Simulation summary

[r²SCAN+rVV10] Pm-3m LiTl(110)/R-3m B(01-12) junction: shortest distance across = 2.32 Å, interface dipole = -1.13 eV
[r²SCAN+rVV10] Pm-3n Mo3Ge(111)/P-3m1 Pd3P2S8(0001) junction: shortest distance across = 2.32 Å, interface dipole = -1.83 eV
[r²SCAN+rVV10] Fd-3m MgCu2(110) on I-42d AgAlTe2(101): shortest distance across = 2.51 Å, interface dipole = -0.23 eV
[r²SCAN+rVV10] P63/m Ti3Se4(10-10)/P6/mmm Li3N(10-10) junction: shortest distance across = 1.81 Å, interface dipole = 2.38 eV
[r²SCAN+rVV10] Fd-3m ZrMo2(110) on Fm-3m SnTe(110): shortest distance across = 2.72 Å, interface dipole = -0.80 eV
[r²SCAN+rVV10] Im-3m Cr(110)/P21/c As2S3(010) junction: shortest distance across = 2.24 Å, interface dipole = -1.19 eV
[r²SCAN+rVV10] Pm-3n Nb3Ge(110)/Ia-3 Gd2O3(110) junction: shortest distance across = 1.97 Å, interface dipole = 1.78 eV
[r²SCAN+rVV10] Fm-3m Pb(110)/Ia-3 Y2O3(110) junction: shortest distance across = 2.33 Å, interface dipole = 1.56 eV
[r²SCAN+rVV10] Cmcm TiSi2(021) on Ia-3 Ho2O3(110): shortest distance across = 1.73 Å, interface dipole = 2.90 eV
[r²SCAN+rVV10] P63/mmc Zr2InN(0001)/P2/c LuTaO4(010) junction: shortest distance across = 2.06 Å, interface dipole = 0.42 eV
[r²SCAN+rVV10] Fm-3m GeTe(100)/P4/nmm AgLaOS(001) junction: shortest distance across = 2.70 Å, interface dipole = 0.05 eV
[r²SCAN+rVV10] Pm-3m ScAl3(100)/I4/mmm Ba2ZnN2(001) junction: shortest distance across = 2.07 Å, interface dipole = 2.88 eV
[r²SCAN+rVV10] Ccce AuSn4(001)/Cmcm CaPtO3(011) junction: shortest distance across = 2.10 Å, interface dipole = -0.94 eV
[r²SCAN+rVV10] F-43m Li2AgSb(110)/R-3m CuRhO2(10-14) junction: shortest distance across = 1.85 Å
[r²SCAN+rVV10] P6222 NbSi2(0001)/I4mm BaSrTi2O6(110) [perovskite (100)] junction: shortest distance across = 1.76 Å, interface dipole = -0.63 eV
[r²SCAN+rVV10] P-6m2 WC(10-10)/P-4m2 InGaP2(001) [zincblende (100)] junction: shortest distance across = 1.82 Å, interface dipole = 0.91 eV